Computed values

Calculations on Ti-doped m-ZrO2 (P21/c), 12.5 cat% Ti (clamped to the polar phase's (111) plane at +2% biaxial strain, in its own lowest orientation, one quasi-random Zr28Ti4O64 cell) with r2SCAN+rVV10 (remark: not checked against measurements) yield a mean static permittivity (at fixed strain) of 24.7, a static permittivity normal to the film (at fixed strain, with its long axis at about 55° to the film's normal, its twofold axis at about 55° to the film's normal and the normal within its obtuse angle) of 26.4, a mean optical permittivity of 5.28, a lowest principal static permittivity (at fixed strain) of 19.2, a middle principal static permittivity (at fixed strain) of 27.1 and a highest principal static permittivity (at fixed strain) of 27.7.
With r²SCAN, we obtain for tetragonal (P42/nmc) ZrO2 with Fe on 18.8% of the cation sites and compensating vacancies on 4.69% of the O sites (stress-free, one quasi-random Zr26Fe6O61 cell) (remark: the same calculation in r2SCAN+rVV10 missed its lab check; the tetragonal cell is distorted, and is tetragonal only on average) a mean static permittivity (at fixed strain) of 36.6, a lowest principal static permittivity (at fixed strain) of 25.6, a middle principal static permittivity (at fixed strain) of 36.3 and a highest principal static permittivity (at fixed strain) of 47.9.